According to r²SCAN+D3(BJ), Cs substituting for Ba in cubic BaF2 (space group Fm-3m) (1 in 8) has a substitution energy of 7.45 eV.
According to PET-MAD-S 1.6 (machine-learned potential), a Tl-for-Al substitution (15-fold site) in Fe₃Al₂Si₃ (space group No. 2) (1 in every 8 substituted) has a substitution energy of 2.86 eV.
At the vdW-DF-cx level, Zn substituting for Cu (9-fold site) in Sc3Cu4Sn2 (space group P31m) (1 in 12) (remark: doubtful: it includes the strain energy of another functional's geometry) shows a substitution energy of -0.36 eV.
At the SCAN+rVV10 level, Ta substituting for Hf (13-fold site) in Hf3Pd4Ge2Si2 (space group C2/m) (1 in 9) (remark: doubtful: it includes the strain energy of another functional's geometry) shows a substitution energy of 1.81 eV.
According to DFT-LDA, Bi substituting for Si (next to 2 Co and 2 Ni) in Co3NiSi8 (space group P4/mmm) (1 in 32) (remark: doubtful: it includes the strain energy of another functional's geometry) has a substitution energy of 3.41 eV.
At the SCAN level, a Te-for-Sb substitution in Ga₂Al₂P₃Sb (space group No. 6) (1 in every 4 substituted) (remark: doubtful: it includes the strain energy of another functional's geometry) shows a substitution energy of 0.53 eV.
According to DFT (PBEsol), Ni substituting for Pt in Sr5Pt2Sn (space group Fmmm) (1 in 8) has a substitution energy of 1.87 eV.
According to DFT (PBEsol), an Ag-for-In substitution in GdInO₃ (space group No. 185) (1 in every 6 substituted) has a substitution energy of 4.20 eV.
At the hybrid DFT (HSE06) level, an Ag-for-Au substitution in Sr₃Pt₇Au₂ (space group No. 12) (1 in every 6 substituted) shows a substitution energy of 0.21 eV.
According to AM05, a Cl-for-Se substitution in a sheet of PtSSe (1 in every 12 substituted) (remark: doubtful: it includes the strain energy of another functional's geometry) has a substitution energy of 0.71 eV.
According to DFT (r2SCAN), a Rb-for-K substitution in KHO (space group No. 14) (1 in every 24 substituted) has a substitution energy of 0.15 eV.
According to MACE-MPA-0+D3(BJ) (machine-learned potential), V substituting for Zn in wurtzite ZnS (space group P63mc) (1 in 24) has a substitution energy of 0.99 eV.